Simulation summary

| crystal | symmetry | case | method | result |
|---|---|---|---|---|
| AuSc4Se3 | P2/c | 197Au Mössbauer spectroscopy | r2SCAN meta-GGA | quadrupole splitting (Au) 2.27 mm/s; field gradient Vzz (Au) 19.0 ×10²¹ V/m²; field gradient's asymmetry (Au) 0.90 |
| TbAuGe | P6_3mc | 197Au Mössbauer spectroscopy | r2SCAN meta-GGA | quadrupole splitting (Au) 2.24 mm/s; field gradient Vzz (Au) 21.2 ×10²¹ V/m²; field gradient's asymmetry (Au) 0.00 |
| HfNiRhIr | Pmmm | 193Ir Mössbauer spectroscopy | r2SCAN meta-GGA | quadrupole splitting (Ir) 1.80 mm/s; field gradient Vzz (Ir) 10.2 ×10²¹ V/m²; field gradient's asymmetry (Ir) 0.96 |
| Mg6Pd2Au | P4_2/mnm | 197Au Mössbauer spectroscopy | r2SCAN meta-GGA | quadrupole splitting (Au) 1.20 mm/s; field gradient Vzz (Au) 11.4 ×10²¹ V/m²; field gradient's asymmetry (Au) 0.07 |